Calculated properties

We ran HSE06 (partly with r2SCAN force constants) + T-matrix and Boltzmann transport on Pb on In's site in ZnInGaO4 (R3m) (ordered model, charge +1, no free-carrier scattering, averaged over directions) (remark: the same calculation in r2SCAN missed its lab check on dopants that give free carriers; the defect's scattering is probably a little low; the real, disordered material conducts heat much less well) and found that its lattice thermal conductivity at 300 K (1e17 defects/cm³) is 24.6 W/(m K), its lattice thermal conductivity at 300 K (1e18 defects/cm³) is 24.6 W/(m K), its lattice thermal conductivity at 300 K (1e19 defects/cm³) is 24.2 W/(m K), its lattice thermal conductivity at 300 K (1e20 defects/cm³) is 21.6 W/(m K) and its lattice thermal conductivity at 300 K (1e21 defects/cm³) is 14.1 W/(m K).
We ran HSE06 (partly with r2SCAN force constants) + T-matrix and Boltzmann transport on Mn on Si's site in 4H-SiC (P63mc) (4H polytype, quasi-cubic (k) Si site, charge -1, 4 unpaired electrons, no free-carrier scattering, averaged over directions) (remark: the same calculation in r2SCAN missed its lab check on dopants that give free carriers; the defect's scattering is probably a little low; leaves out scattering by the defect's spin or reorientation; rough, as it's largely extrapolated to long waves; rough, as its electronic state depends on the k-points) and found that its lattice thermal conductivity at 300 K (1e21 defects/cm³) is 69.1 W/(m K).